## monoclinic Cu4O8Ti3 in P2/m
DFT-r2SCAN results
average potential for lithium uptake down to 0.05 V: 0.97 V
specific capacity for lithium down to 0.05 V: 816 mAh/g
ΔV/V (Li half-cell, discharged to 0.05 V): 59 %